First-principles data

## Li2InGaTe4 [I-4]
PET-OMat-S (machine-learned potential) results
bulk elastic modulus: 25 GPa

## barium strontium lead sulfide Ba₂SrPbS₄ [P2/m]
PET-MAD-S 1.6 (machine-learned potential) results
bulk elastic modulus: 49 GPa